Simulation summary

orthorhombic LuScNi2Al4 in Amm2, #38 (SL with (m, n) = (1, 1)) was studied in rVV10, where its mean density of states in a window of roughly ±0.4 eV centred on E_F equals 0.453 states/eV per atom.
Within PBEsol, cubic dititanium carbide is found to have a mean density of states in a window of roughly ±0.4 eV centred on E_F of 0.528 states/eV per atom.
tetragonal ReGaSi in P4/nmm, #129 was studied in PBEsol, where its volume per atom equals 13.6 Å³ per atom.
Within LDA, hexagonal Cr2CN in P-6m2, #187 (SL with (m, n) = (1, 1)) (remark: doubtful: it includes the strain energy of another functional's geometry) is found to have a ΔH_f of -0.52 eV per atom.